Simulation summary

1. Sc3Ni8Ag (R3m): r2SCAN energy of formation -0.40 eV per atom